Relaxed structures from a DFT study of interstitial Au at the 30° Shockley partial in Si (Fd-3m)

They can include metastable forms and reference structures, such as a clean host or a free molecule. Learned potentials proposed many of the starting structures, and made any amorphous part.

The defect in the perfect supercell (AuSi576, charge -3), relaxed in r2SCAN:
577
Lattice="20.0042 -18.8602 0 20.0042 18.8602 0 0 0 15.3993" pbc="T T T"
Si 20.001 -18.859 0.002
Si 20.004 -16.499 0.002
Si 22.226 -15.716 0.001
Si 22.228 -13.358 0.001
Si 15.562 -13.345 0.002
Si 17.786 -12.565 0.001
Si 24.45 -12.575 0
Si 11.114 -10.207 0.001
Si 17.786 -10.209 0
Si 24.451 -10.215 0.003
Si 13.338 -9.424 0.001
Si 20.009 -9.427 -0.001
Si 13.337 -7.068 0
Si 26.67 -7.071 0.003
Si 8.888 -6.283 0.001
Si 15.561 -6.286 -0.001
Si 28.888 -6.284 0.005
Si 8.888 -3.927 0.001
Si 15.561 -3.93 -0.001
Si 4.438 -3.143 0.001
Si 11.112 -3.144 0
Si 17.785 -3.147 -0.002
Si 31.099 -3.036 0.031
Si 4.44 -0.787 0.001
Si 11.112 -0.788 0
Si 17.785 -0.791 -0.001
Si 24.455 -0.782 -0.002
Si 37.782 -0.78 -0.001
Si 31.098 -0.705 0.034
Si 6.663 -0.005 0.001
Si 13.336 -0.006 0
Si 20.007 -0.002 -0.001
Si 33.342 0.027 0.002
Si 13.336 2.35 0.001
Si 6.663 2.35 0
Si 20.006 2.356 0.001
Si 26.674 2.366 0
Si 33.343 2.38 0.004
Si 8.886 3.131 0.001
Si 15.564 3.124 0.004
Si 22.228 3.145 0
Si 28.892 3.165 0.001
Si 35.567 3.161 0.002
Si 8.884 5.485 0
Si 15.565 5.477 0.011
Si 22.227 5.503 0.002
Si 28.893 5.519 0.001
Si 11.111 6.257 0.014
Si 17.782 6.279 0.005
Si 24.449 6.292 0.001
Si 31.118 6.297 0.001
Si 11.126 8.608 0.018
Si 17.782 8.637 0.008
Si 24.448 8.649 0.002
Si 20.002 9.429 0.005
Si 26.669 9.438 0.002
Si 19.998 11.787 0.002
Si 26.669 11.795 0.002
Si 22.22 12.574 0.002
Si 22.22 14.932 0.001
Si 17.766 15.716 -0.001
Si 13.395 9.319 0.102
Si 13.375 11.675 0.065
Si 18.892 -15.713 1.926
Si 18.894 -13.356 1.926
Si 25.562 -13.362 1.925
Si 14.45 -12.562 1.927
Si 21.117 -12.572 1.925
Si 14.45 -10.207 1.926
Si 21.116 -10.215 1.925
Si 27.785 -10.221 1.922
Si 10.002 -9.423 1.926
Si 16.674 -9.426 1.925
Si 23.338 -9.43 1.925
Si 10.001 -7.067 1.925
Si 16.673 -7.07 1.924
Si 23.336 -7.071 1.926
Si 30.005 -7.085 1.92
Si 12.225 -6.284 1.925
Si 18.897 -6.288 1.923
Si 25.557 -6.286 1.924
Si 32.224 -6.295 1.903
Si 5.552 -3.925 1.926
Si 12.225 -3.929 1.925
Si 18.898 -3.932 1.922
Si 25.568 -3.925 1.923
Si 32.225 -3.925 1.903
Si 7.776 -3.144 1.926
Si 14.449 -3.146 1.924
Si 21.12 -3.144 1.923
Si 27.792 -3.137 1.916
Si 34.447 -3.139 1.92
Si 1.109 -0.784 1.926
Si 7.777 -0.788 1.926
Si 14.449 -0.791 1.925
Si 21.12 -0.786 1.923
Si 27.786 -0.774 1.926
Si 34.449 -0.778 1.923
Si 3.331 0 1.926
Si 10 -0.006 1.926
Si 16.674 -0.011 1.926
Si 23.341 0.002 1.923
Si 36.672 0.005 1.925
Si 29.992 0.061 1.947
Si 10.001 2.349 1.926
Si 16.675 2.344 1.93
Si 3.333 2.358 1.926
Si 23.34 2.36 1.925
Si 29.996 2.405 1.941
Si 36.674 2.364 1.926
Si 5.556 3.141 1.925
Si 12.226 3.125 1.931
Si 18.894 3.138 1.927
Si 25.561 3.15 1.925
Si 32.229 3.162 1.929
Si 12.231 5.478 1.936
Si 18.895 5.496 1.929
Si 25.561 5.508 1.926
Si 32.23 5.517 1.928
Si 7.78 6.282 1.924
Si 21.115 6.287 1.927
Si 27.781 6.3 1.926
Si 21.116 8.645 1.929
Si 27.782 8.656 1.926
Si 10.006 9.413 1.928
Si 16.68 9.421 1.94
Si 23.337 9.434 1.928
Si 16.662 11.787 1.916
Si 23.334 11.791 1.927
Si 18.887 12.57 1.928
Si 25.556 12.579 1.926
Si 18.885 14.931 1.923
Si 21.108 15.717 1.926
Si 14.469 6.215 1.962
Si 14.495 8.549 2.007
Si 22.228 -13.358 3.85
Si 24.451 -12.573 3.849
Si 17.782 -10.213 3.85
Si 24.452 -10.215 3.849
Si 20.005 -9.43 3.85
Si 26.676 -9.432 3.848
Si 13.336 -7.068 3.85
Si 20.005 -7.073 3.849
Si 26.675 -7.072 3.846
Si 15.56 -6.286 3.849
Si 22.227 -6.286 3.85
Si 28.9 -6.288 3.845
Si 15.561 -3.931 3.849
Si 22.232 -3.928 3.848
Si 28.899 -3.927 3.843
Si 35.557 -3.928 3.846
Si 17.786 -3.151 3.847
Si 24.455 -3.141 3.847
Si 31.122 -3.141 3.837
Si 17.787 -0.797 3.848
Si 24.451 -0.782 3.849
Si 31.115 -0.776 3.844
Si 37.783 -0.783 3.85
Si 20.007 -0.003 3.848
Si 26.672 0.007 3.849
Si 33.339 0.007 3.849
Si 22.228 3.145 3.849
Si 26.669 9.443 3.849
Si 13.329 11.787 3.833
Si 26.669 11.798 3.85
Si 15.553 12.572 3.843
Si 17.776 15.718 3.849
Si 20.001 -18.858 3.851
Si 20.003 -16.5 3.851
Si 22.226 -15.715 3.85
Si 15.559 -13.354 3.851
Si 17.782 -12.57 3.85
Si 11.113 -10.205 3.852
Si 13.337 -9.423 3.851
Si 8.889 -6.282 3.85
Si 8.888 -3.926 3.85
Si 4.441 -3.14 3.851
Si 11.112 -3.145 3.85
Si 4.443 -0.783 3.851
Si 11.113 -0.789 3.851
Si 6.666 0 3.85
Si 13.338 -0.01 3.852
Si 13.34 2.344 3.856
Si 6.668 2.357 3.85
Si 20.007 2.354 3.85
Si 26.672 2.367 3.851
Si 33.339 2.366 3.85
Si 8.891 3.141 3.85
Si 15.57 3.109 3.866
Si 35.562 3.149 3.85
Si 28.886 3.176 3.861
Si 8.893 5.498 3.85
Si 15.576 5.457 3.879
Si 22.228 5.502 3.851
Si 28.89 5.527 3.857
Si 11.117 6.279 3.854
Si 17.786 6.28 3.856
Si 24.448 6.293 3.85
Si 31.117 6.3 3.852
Si 11.119 8.637 3.855
Si 17.792 8.641 3.861
Si 24.45 8.65 3.851
Si 13.343 9.42 3.864
Si 20.011 9.429 3.859
Si 20.003 11.788 3.852
Si 22.224 12.576 3.852
Si 22.222 14.934 3.851
Si 18.892 -15.714 5.775
Si 18.894 -13.357 5.775
Si 25.563 -13.359 5.775
Si 14.448 -12.568 5.775
Si 21.117 -12.573 5.774
Si 14.448 -10.211 5.775
Si 21.118 -10.215 5.774
Si 27.788 -10.215 5.775
Si 10.001 -9.42 5.776
Si 16.671 -9.428 5.774
Si 23.341 -9.43 5.774
Si 10.001 -7.065 5.776
Si 16.67 -7.072 5.774
Si 23.342 -7.072 5.773
Si 30.009 -7.072 5.774
Si 12.225 -6.284 5.775
Si 18.893 -6.289 5.773
Si 25.566 -6.286 5.772
Si 32.233 -6.288 5.763
Si 5.554 -3.924 5.776
Si 12.225 -3.929 5.775
Si 18.897 -3.933 5.773
Si 25.567 -3.927 5.772
Si 32.225 -3.924 5.771
Si 7.777 -3.141 5.775
Si 14.449 -3.149 5.774
Si 21.119 -3.144 5.772
Si 27.79 -3.141 5.772
Si 34.449 -3.141 5.774
Si 1.109 -0.784 5.776
Si 7.779 -0.785 5.775
Si 14.451 -0.795 5.776
Si 21.117 -0.787 5.773
Si 27.786 -0.781 5.772
Si 34.448 -0.781 5.774
Si 3.332 0.002 5.776
Si 10.002 -0.002 5.775
Si 16.678 -0.024 5.777
Si 23.338 0.003 5.772
Si 30.007 0.011 5.768
Si 36.672 0.003 5.775
Si 16.683 2.326 5.781
Si 3.334 2.359 5.775
Si 10.003 2.355 5.775
Si 23.338 2.361 5.775
Si 30.004 2.372 5.772
Si 36.673 2.362 5.775
Si 5.557 3.144 5.775
Si 12.227 3.136 5.777
Si 18.897 3.137 5.777
Si 25.558 3.152 5.774
Si 32.228 3.153 5.774
Si 12.227 5.493 5.779
Si 18.898 5.497 5.779
Si 25.559 5.511 5.776
Si 32.229 5.51 5.775
Si 7.782 6.286 5.775
Si 14.451 6.278 5.782
Si 21.119 6.286 5.778
Si 27.775 6.316 5.773
Si 14.446 8.641 5.789
Si 21.123 8.645 5.78
Si 27.779 8.667 5.776
Si 10.008 9.428 5.779
Si 16.67 9.428 5.78
Si 23.342 9.434 5.778
Si 16.664 11.788 5.772
Si 23.339 11.792 5.776
Si 18.888 12.574 5.775
Si 25.56 12.58 5.776
Si 18.887 14.933 5.776
Si 21.111 15.719 5.776
Si 20.001 -18.857 7.701
Si 20.004 -16.5 7.7
Si 22.226 -15.715 7.7
Si 15.56 -13.353 7.7
Si 22.228 -13.357 7.699
Si 17.782 -12.57 7.699
Si 24.451 -12.572 7.699
Si 11.114 -10.205 7.7
Si 17.782 -10.213 7.698
Si 24.452 -10.214 7.699
Si 13.337 -9.423 7.7
Si 20.005 -9.429 7.698
Si 26.676 -9.43 7.701
Si 13.336 -7.068 7.7
Si 20.005 -7.073 7.696
Si 26.677 -7.071 7.698
Si 8.889 -6.282 7.701
Si 15.56 -6.286 7.7
Si 22.226 -6.286 7.695
Si 28.901 -6.285 7.702
Si 8.889 -3.926 7.7
Si 15.561 -3.931 7.7
Si 22.231 -3.928 7.697
Si 28.9 -3.923 7.701
Si 35.557 -3.926 7.702
Si 17.787 -3.152 7.7
Si 4.441 -3.14 7.701
Si 11.113 -3.144 7.7
Si 24.454 -3.141 7.696
Si 31.122 -3.132 7.701
Si 4.444 -0.783 7.7
Si 11.113 -0.789 7.699
Si 17.788 -0.798 7.703
Si 24.451 -0.782 7.696
Si 31.114 -0.769 7.694
Si 37.783 -0.782 7.701
Si 6.667 0.001 7.7
Si 13.338 -0.008 7.698
Si 20.008 -0.003 7.699
Si 26.671 0.009 7.694
Si 33.339 0.009 7.699
Si 13.339 2.346 7.699
Si 6.668 2.358 7.7
Si 20.008 2.354 7.702
Si 26.671 2.369 7.696
Si 33.34 2.367 7.699
Si 8.891 3.142 7.7
Si 15.567 3.119 7.693
Si 22.229 3.144 7.701
Si 28.884 3.182 7.681
Si 35.562 3.15 7.7
Si 8.893 5.5 7.701
Si 15.568 5.471 7.693
Si 22.229 5.502 7.703
Si 28.889 5.531 7.69
Si 11.117 6.282 7.702
Si 17.783 6.282 7.701
Si 24.449 6.293 7.702
Si 31.117 6.3 7.698
Si 11.119 8.641 7.704
Si 17.786 8.643 7.703
Si 24.451 8.65 7.704
Si 13.342 9.425 7.713
Si 20.007 9.43 7.7
Si 26.67 9.442 7.704
Si 13.331 11.79 7.692
Si 20.006 11.789 7.697
Si 26.669 11.797 7.703
Si 15.555 12.574 7.7
Si 22.226 12.577 7.699
Si 22.223 14.934 7.701
Si 17.776 15.719 7.701
Si 18.893 -15.712 9.625
Si 18.895 -13.355 9.624
Si 25.562 -13.36 9.624
Si 14.45 -12.561 9.623
Si 21.117 -12.572 9.623
Si 14.45 -10.206 9.624
Si 21.117 -10.214 9.622
Si 27.784 -10.218 9.628
Si 10.003 -9.423 9.626
Si 16.674 -9.426 9.624
Si 23.338 -9.429 9.622
Si 10.002 -7.067 9.626
Si 16.674 -7.07 9.624
Si 23.337 -7.071 9.618
Si 30.009 -7.079 9.626
Si 12.225 -6.284 9.625
Si 18.897 -6.288 9.624
Si 25.556 -6.284 9.618
Si 32.227 -6.279 9.614
Si 5.552 -3.925 9.626
Si 12.225 -3.928 9.624
Si 18.899 -3.933 9.625
Si 25.568 -3.923 9.621
Si 32.219 -3.91 9.638
Si 7.776 -3.143 9.625
Si 14.449 -3.146 9.624
Si 21.12 -3.144 9.623
Si 27.79 -3.132 9.627
Si 34.445 -3.137 9.627
Si 1.11 -0.783 9.625
Si 7.777 -0.787 9.625
Si 14.449 -0.79 9.625
Si 21.12 -0.786 9.624
Si 27.784 -0.769 9.617
Si 34.448 -0.776 9.626
Si 3.332 0.002 9.625
Si 10.001 -0.004 9.624
Si 16.674 -0.009 9.624
Si 23.342 0.002 9.623
Si 36.672 0.007 9.626
Si 29.984 0.077 9.583
Si 16.674 2.346 9.624
Si 3.334 2.359 9.624
Si 10.002 2.352 9.624
Si 23.341 2.36 9.625
Si 29.993 2.416 9.601
Si 36.675 2.365 9.625
Si 5.556 3.143 9.624
Si 12.226 3.132 9.623
Si 18.894 3.139 9.625
Si 25.562 3.15 9.624
Si 32.229 3.164 9.62
Si 12.23 5.486 9.623
Si 18.893 5.497 9.626
Si 25.561 5.508 9.626
Si 32.231 5.518 9.623
Si 14.46 6.248 9.61
Si 7.78 6.284 9.626
Si 21.115 6.287 9.627
Si 27.782 6.3 9.624
Si 14.465 8.592 9.61
Si 21.114 8.646 9.628
Si 27.783 8.656 9.627
Si 10.005 9.418 9.628
Si 16.67 9.425 9.624
Si 23.336 9.434 9.627
Si 16.674 11.789 9.622
Si 23.334 11.791 9.626
Si 18.894 12.574 9.62
Si 25.557 12.579 9.627
Si 18.887 14.934 9.628
Si 21.11 15.719 9.626
Si 20.003 -18.856 11.549
Si 20.005 -16.496 11.549
Si 22.227 -15.715 11.549
Si 22.229 -13.356 11.548
Si 15.563 -13.344 11.548
Si 17.787 -12.564 11.549
Si 24.451 -12.573 11.549
Si 17.786 -10.209 11.549
Si 24.453 -10.213 11.545
Si 20.01 -9.427 11.548
Si 13.337 -7.068 11.55
Si 20.009 -7.071 11.548
Si 26.67 -7.068 11.539
Si 15.561 -6.286 11.549
Si 22.232 -6.285 11.547
Si 28.889 -6.279 11.541
Si 15.561 -3.93 11.549
Si 22.234 -3.927 11.548
Si 28.915 -3.91 11.547
Si 11.112 -3.144 11.549
Si 17.785 -3.147 11.548
Si 24.457 -3.141 11.547
Si 31.097 -3.005 11.509
Si 11.112 -0.788 11.549
Si 17.785 -0.791 11.549
Si 24.455 -0.782 11.548
Si 31.087 -0.681 11.494
Si 6.663 -0.004 11.549
Si 13.336 -0.005 11.549
Si 20.007 -0.002 11.549
Si 26.676 0.009 11.547
Si 33.339 0.029 11.546
Si 6.663 2.351 11.549
Si 26.674 2.367 11.549
Si 33.344 2.381 11.546
Si 8.887 3.133 11.549
Si 15.562 3.128 11.549
Si 22.228 3.144 11.55
Si 28.892 3.165 11.547
Si 35.568 3.163 11.548
Si 15.563 5.482 11.548
Si 11.109 6.266 11.543
Si 31.118 6.298 11.55
Si 11.112 8.618 11.549
Si 13.357 9.382 11.543
Si 13.382 11.745 11.477
Si 15.567 12.575 11.545
Si 11.114 -10.207 11.551
Si 13.338 -9.424 11.55
Si 26.674 -9.432 11.553
Si 8.889 -6.283 11.551
Si 8.888 -3.927 11.55
Si 35.548 -3.919 11.559
Si 4.439 -3.143 11.551
Si 4.44 -0.786 11.551
Si 37.785 -0.776 11.552
Si 13.336 2.35 11.55
Si 20.006 2.356 11.55
Si 8.885 5.487 11.551
Si 22.227 5.503 11.551
Si 28.893 5.519 11.55
Si 17.781 6.28 11.55
Si 24.449 6.292 11.551
Si 17.779 8.638 11.55
Si 24.449 8.649 11.552
Si 20 9.429 11.552
Si 26.67 9.438 11.551
Si 19.999 11.787 11.55
Si 26.669 11.795 11.551
Si 22.221 12.574 11.551
Si 22.22 14.932 11.551
Si 17.769 15.722 11.551
Au 32.011 -5.77 13.097
Si 18.91 -15.691 13.475
Si 25.547 -13.383 13.474
Si 18.905 -13.34 13.475
Si 14.45 -12.564 13.475
Si 21.126 -12.562 13.474
Si 27.755 -10.265 13.476
Si 14.45 -10.209 13.475
Si 21.125 -10.208 13.473
Si 10.002 -9.423 13.476
Si 16.674 -9.426 13.474
Si 23.346 -9.425 13.473
Si 10.001 -7.067 13.475
Si 16.673 -7.07 13.473
Si 23.346 -7.068 13.472
Si 29.921 -7.115 13.477
Si 12.225 -6.284 13.475
Si 18.896 -6.287 13.473
Si 25.568 -6.283 13.471
Si 5.552 -3.926 13.476
Si 12.225 -3.928 13.474
Si 18.898 -3.93 13.473
Si 25.571 -3.924 13.472
Si 32.224 -3.514 13.465
Si 7.776 -3.143 13.475
Si 14.449 -3.146 13.474
Si 21.12 -3.143 13.472
Si 27.793 -3.135 13.47
Si 34.489 -3.037 13.473
Si 1.103 -0.789 13.475
Si 7.777 -0.787 13.475
Si 14.449 -0.79 13.474
Si 21.12 -0.786 13.473
Si 27.79 -0.775 13.472
Si 34.493 -0.707 13.475
Si 3.325 -0.007 13.475
Si 10 -0.004 13.474
Si 16.673 -0.008 13.474
Si 23.342 0.002 13.473
Si 30.006 0.03 13.47
Si 36.703 0.058 13.475
Si 3.324 2.348 13.475
Si 16.673 2.347 13.475
Si 10.001 2.352 13.474
Si 23.34 2.361 13.475
Si 30.002 2.382 13.475
Si 36.695 2.402 13.475
Si 5.544 3.126 13.474
Si 12.224 3.136 13.475
Si 18.893 3.14 13.475
Si 25.562 3.15 13.474
Si 32.23 3.157 13.474
Si 12.225 5.492 13.477
Si 18.892 5.498 13.477
Si 25.561 5.508 13.476
Si 32.231 5.513 13.475
Si 7.757 6.25 13.475
Si 14.459 6.256 13.481
Si 21.114 6.287 13.476
Si 27.782 6.301 13.475
Si 14.456 8.606 13.497
Si 21.113 8.645 13.477
Si 27.782 8.656 13.476
Si 9.982 9.383 13.487
Si 16.669 9.412 13.48
Si 23.335 9.433 13.477
Si 12.261 10.811 13.537
Si 16.665 11.773 13.471
Si 23.334 11.79 13.476
Si 18.884 12.57 13.476
Si 25.557 12.577 13.476
Si 18.881 14.93 13.475
Si 21.104 15.714 13.476
Si 26.672 -9.434 15.397
Si 20.009 -7.071 15.397
Si 22.231 -6.285 15.397
Si 22.233 -3.927 15.397
Si 28.911 -3.918 15.392
Si 35.544 -3.926 15.386
Si 24.456 -3.141 15.396
Si 26.676 0.008 15.397
Si 15.545 12.564 15.387
